[DD-PBE0 on HSE06 geometries] sapphire (alumina), sodium-on-aluminum substitution (NaAl), charge +1, spin 3/2, about C3 symmetry, nucleus: Al with 6 O at 1.83 to 2.00 Å, 1.86 Å from the atom with the most spin, mean of 3 alike (remark: the ground state is unsure; the sign means little, as η is near 1): ²⁷Al CQ = -2.20 MHz
[DD-PBE0 on HSE06 geometries] aluminum nitride (AlN), hafnium-silicon pair (HfAl–SiAl), charge +1, spin 1/2, about C1 symmetry, nucleus: Al with 4 N at 1.87 to 1.90 Å, 3.03 Å from the atom with the most spin (remark: sensitive to the k-mesh): ²⁷Al CQ = -3.71 MHz, Voronoi spin population of the atom = 0.015 electrons